Calculated properties

Formula; Space group; System; Method; Remark; Result; observed
beta-Ga2O3; C2/m, monoclinic; (100) face, 17.9 Å film; HSE06@PBE; -; calculated smallest direct gap 3.959 eV; bulk Ga2O3 (β, monoclinic, C2/m): smallest direct gap 4.76 eV
orthorhombic Ru3Pt; Imm2, orthorhombic; (100) face, 6.8 Å film; DFT (LDA); -; work function 4.98 eV; -
HgZn3S4; P3m1; (11-20) surface, 5.8 Å film; DFT (PBEsol); -; electron affinity 3.93 eV; -
HfSnMoS6; -; Ga substitutional on Sn in a sheet, 1 in 4; DFT (PBEsol); doubtful; "net spin moment of the cell 1 μB; largest spin moment on one atom 0.884 μB"; -